{"compound": "perovskite SrZrO3 supercell of 8 formula units with 2 Zr replaced by In and 1 O removed", "system": "most stable configuration found, stress-free, Pm symmetry", "method": "r2SCAN+rVV10", "remark": "not checked against measurements", "maximum displacement of oxygen atoms from their ideal sites [Å]": 0.60}